1. SnCu₃CdSiO₈ in R3m: vdW-DF2 largest spin moment on one atom 0.536 μB